First-principles data

When Y₂Ir₃Al (space group R3̄m) is calculated with r2SCAN, the formation energy is -0.98 eV per atom.

When ordered Ba₂.₅Sr₂.₅Mg (space group C2/m) is calculated with r2SCAN, the formation energy is 0.02 eV per atom.

We ran r2SCAN on Zr₂Ti₄In₃ (space group C2/m) and found that its formation energy is -0.20 eV per atom.

When Li₂Mn₅(PO₄)₄ (space group P1̄) is calculated with r2SCAN+U, the formation energy is -2.45 eV per atom.

We ran r2SCAN+rVV10 on K₃CeBi₃S₈ (space group R3̄m) and found that its formation energy is -1.15 eV per atom.

We ran r2SCAN on FeAgZn (space group P4/nmm) and found that its formation energy is 0.02 eV per atom.

When Y8SnSb5 (space group I-4) is calculated with r2SCAN+rVV10, the formation energy is -1.16 eV per atom.

When Ti6Ni16Ge7 (space group Fm-3m) is calculated with r2SCAN, the formation energy is -0.50 eV per atom.

When Sr₂AcCoO₅ (space group I4/mcm) is calculated with r2SCAN+U, the formation energy is -2.74 eV per atom.

We ran r2SCAN on Ba₂SiO₂S₂ (space group P2₁/m) and found that its formation energy is -2.57 eV per atom.

We ran r2SCAN on YRu₂Zn₂₀ (space group Fd3̄m) and found that its formation energy is -0.20 eV per atom.

We ran r2SCAN on Co₇Pt₃ (space group C2/m) and found that its formation energy is -0.08 eV per atom.

When Ba₂Au₄InSi₃ (space group P4̄m2) is calculated with r2SCAN, the formation energy is -0.50 eV per atom.

When ordered Ta₀.₅Nb₀.₅Ir (space group P4/mmm) is calculated with r2SCAN, the formation energy is -0.62 eV per atom.

We ran r2SCAN on Ta2MnB2 (space group P4/mbm) and found that its formation energy is -0.70 eV per atom.

When NaScGeTe₃ (space group P2₁/m) is calculated with r2SCAN+rVV10, the formation energy is -0.92 eV per atom.

When KCaFeCl₅ (space group C2/c) is calculated with r2SCAN+U+rVV10, the formation energy is -2.01 eV per atom.

When Sr₂PdAu₃Zn₄ (space group P4̄m2) is calculated with r2SCAN, the formation energy is -0.56 eV per atom.

We ran r2SCAN on Ti2VGaC (space group P4/mmm) and found that its formation energy is -0.63 eV per atom.

We ran r2SCAN on Na₉GdSi₄S₁₂ (space group C2) and found that its formation energy is -1.34 eV per atom.

We ran r2SCAN+U on Ni₂PtNpO₈ (space group Cmmm) and found that its formation energy is -1.51 eV per atom.

We ran r2SCAN on ZrVMn₄ (space group R3m) and found that its formation energy is -0.03 eV per atom.

When Cs₂CoTiS₄ (space group Fddd) is calculated with r2SCAN+rVV10, the formation energy is -1.39 eV per atom.

We ran r2SCAN+rVV10 on KLiTlBi (space group R3m) and found that its formation energy is -0.40 eV per atom.

We ran r2SCAN on MoCrMn (space group Imma) and found that its formation energy is 0.23 eV per atom.

When Ca3Zn8Ga (space group R3m) is calculated with r2SCAN, the formation energy is -0.21 eV per atom.

We ran r2SCAN+rVV10 on TlMnSbS3 (space group P21/m) and found that its formation energy is -0.59 eV per atom.

When PuSb₄O₁₂ (space group Im3̄) is calculated with r2SCAN, the formation energy is -1.79 eV per atom.

When BaInIrO6 (space group P312) is calculated with r2SCAN, the formation energy is -1.50 eV per atom.

We ran r2SCAN+rVV10 on K₂CuGa₃Se₆ (space group C2/c) and found that its formation energy is -0.94 eV per atom.

When CaHgGe (space group P6₃mc) is calculated with r2SCAN, the formation energy is -0.55 eV per atom.

We ran r2SCAN on RbP₃O₈ (space group P3̄) and found that its formation energy is -2.25 eV per atom.